DFT results

| Compound | Space group | Case | Method | Remark | Result | experimental value |
|---|---|---|---|---|---|---|
| rhodium dioxide (RhO2) | Pa-3, no. 205 | - | DFT (r2SCAN) | - | length of lattice vector a 4.835 Å; ρ 7.925 g/cm3; average nearest-neighbor distance ⟨dNN⟩ 1.981 Å; shortest interatomic distance 1.981 Å | RhO2 (P42/mnm): density 7.19 g/cm³ |
| Ni3Al3Ga | R-3m | - | DFT (PBEsol) | - | D(E) averaged from about 0.4 eV below to about 0.4 eV above EF 0.441 states/eV per atom | - |
| ZnPt2Ge2 | P-3m1, no. 164 | - | DFT-LDA | - | D(E) averaged from about 0.2 eV below to about 0.2 eV above EF 0.419 states/eV per atom | - |
| Rh4CoAl5 | P4/mmm | - | DFT (PBEsol) | - | D(E) averaged from about 0.2 eV below to about 0.2 eV above EF 0.258 states/eV per atom; electron spin polarization in an energy window around EF 5.32 %; Hill-averaged shear modulus GH 114.5 GPa; Hill Young's modulus EH 290.3 GPa; single-crystal elastic constant C11 338.8 GPa; single-crystal elastic constant C12 144.1 GPa | - |
| Fe3MnSi4 | R3, no. 146 | Co_Fe, 1 of 12 replaced | MACE-MPA-0 (machine-learned potential) | - | substitutional energy -0.28 eV | - |
| MgRb2Cl2Br2 | I4/mmm, no. 139 | - | hybrid DFT (HSE06) | - | length of lattice vector a 5.054 Å; lattice parameter c 17.15 Å; ρ 3.229 g/cm3; average nearest-neighbor distance ⟨dNN⟩ 2.840 Å; shortest interatomic distance 2.527 Å | - |
| Al3CuZr3Ge2 | P-62m, no. 189 | neutral v_Al, 27-atom cell, μi = μi(pure element) | rev-vdW-DF2 | doubtful: it includes the strain energy of another functional's geometry | E_f 1.80 eV | - |
| W2TaB4(100) slab | Immm, no. 71 | 7.7 Å thick layer | TM | - | calculated band gap 0.00 eV | - |
| GaCuMn(10-10) slab | P63/mmc, no. 194 | 10.6 Å thick layer | hybrid DFT (HSE06) | - | workfunction 4.72 eV | - |
| Mo3Ta2(0001) slab | R-3m, no. 166 | 13.9 Å thick layer | HSE12s | - | D(E) averaged from about 0.2 eV below to about 0.2 eV above EF 0.585 states/eV per atom | - |
| CoSI | C2/m, no. 12 | - | GW (G0W0@PBEsol) | - | calculated minimum direct energy gap 0.742 eV | - |
| lanthanum disilicate (La2Si2O7) | P1, no. 1 | Cl_O (site 11 of 14), 1 of 28 replaced | DFT (PBEsol) | - | substitutional energy 5.60 eV | - |